First-principles data

Task: estimate the hybrid DFT (HSE06) result for cubic Cu₇W (Fm3̄m, #225).
Answer: incompressibility 148 GPa